At the r²SCAN level, UMo2B6 [Immm, #71] shows a magnetization M of 0.0 μB per atom. At the r²SCAN level, Ta2Nb6Os7B2 [Cmmm, #65] shows a V/N of 15 Å3/atom. According to r2SCAN+rVV10, RbKPb2S3 [Cc, #9] has a crystallographic density D_x of 4.89 g/cm^3, a signed distance to the hull of all other phases (positive above) of -2 meV/atom and a cohesive energy of the solid of 3.41 eV per atom. At the r2SCAN+D4 level, GeP [I4mm] shows a magnetization M of 0.0 μB per atom.